formula & space group & functional & remark & ΔE$_f$ [eV/atom] \\
\hline
orthorhombic Cs$_2$Sb$_2$Sn & Ibam, orthorhombic & HSE06 & - & -0.5 \\
antiperovskite HLi$_3$S & - & LDA & - & -1.1 \\
monoclinic BeCdHgS$_3$ & Cm, monoclinic & LDA & doubtful: it includes the strain energy of another functional's geometry & -0.7 \\
Hf2CN4 & P-3m1 & r2SCAN & - & -1.4 \\
NaSr2TlCl6 & R3 & PBEsol & - & -2.1 \\
RbLaTl2I6 & R3 & SCAN & doubtful: it includes the strain energy of another functional's geometry & -1.4 \\
orthorhombic Cu$_4$KO$_4$Rb$_3$ & Imm2, orthorhombic & r2SCAN & - & -1.1 \\
K4BeAs2 & R-3m & SevenNet-l3i5 (machine-learned potential) & - & -0.4 \\
CdZn4Se2Te3 & R3m & PBEsol & - & -0.5 \\
tetragonal Al$_2$Bi$_4$SnZn & I-42m, tetragonal & r2SCAN & - & 0.0 \\
tetragonal CuGa$_5$Y & P4/mmm, tetragonal & SevenNet-l3i5 (machine-learned potential) & - & -0.4 \\
monoclinic At$_2$Br & C2, monoclinic & r2SCAN+D3(BJ) & - & -0.5 \\